DFT results

Q: What does r²SCAN give for MgBeBN (space group P-3m1) (spin-orbit: if heavy)?
A: The electrical resistivity due to phonon scattering at 300 K in the direction of highest conductivity (r²SCAN plus any spin-orbit coupling correction) is 31.68 μΩ cm, the ρ_max/ρ_min over directions (r2SCAN, SOC-corrected where applicable) is 10.06, the electrical resistivity due to phonon scattering at 77 K in the Ziman approximation, using r2SCAN with any correction for spin-orbit interaction is 0.80 μΩ cm, the phonon-limited temperature coefficient of resistivity α (300 K) is 0.649 % per K, the r2SCAN Drude scattering time τ of electrons at 300 K, including any SOC correction is 13.9 fs and the unscreened plasma frequency (r2SCAN, spin-orbit corrected where applicable) is 2.79 eV.

Q: What does r²SCAN give for ScZr2N2 (space group Immm)?
A: The electrical resistivity due to phonon scattering at 300 K in the direction of highest conductivity (r²SCAN plus any spin-orbit coupling correction) is 29.86 μΩ cm.

Task: estimate the r²SCAN result for Ti3N (space group R-3c) (spin-orbit: if heavy).
Answer: electrical resistivity due to phonon scattering at 300 K in the direction of highest conductivity (r²SCAN plus any spin-orbit coupling correction) 53.91 μΩ cm, ρ_max/ρ_min over directions (r2SCAN, SOC-corrected where applicable) 2.00, ρph(77 K) from Ziman's resistivity formula 7.65 μΩ cm, r2SCAN phonon-limited temperature coefficient of resistivity α at 300 K with any correction for spin-orbit coupling 0.407 % per K, r2SCAN Drude scattering time τ of electrons at 300 K, including any SOC correction 7.8 fs and unscreened plasma frequency (r2SCAN, spin-orbit corrected where applicable) 2.79 eV

Task: estimate the r²SCAN result for CaMg2 (space group Fd-3m).
Answer: electrical resistivity due to phonon scattering at 300 K in the direction of highest conductivity (r²SCAN plus any spin-orbit coupling correction) 9.31 μΩ cm and phonon-limited mass resistivity at 300 K 16.2 μΩ cm g/cm³